Simulation summary

At the HSE06 on r2SCAN geometries level, a Ga atom (neighbours O at 1.78, 1.80 and 1.80 Å; nearest metal Ga at 3.17 Å; 2.43 Å from the defect) at an O vacancy (charge +2; the missing O was bonded to 1 In, 1 Ga and 2 Zn; nearest metals In at 2.2 Å, Ga at 2.4 Å, Zn at 2.4 Å, Zn at 2.5 Å and In at 3.6 Å) in amorphous InGaZnO$_4$ quenched at 270 K/ps (remark: such values missed their lab check; a learned potential made the glass) shows a ⁷¹Ga quadrupole coupling constant (C_Q) of 62.7 MHz and an EFG tensor asymmetry of 0.21.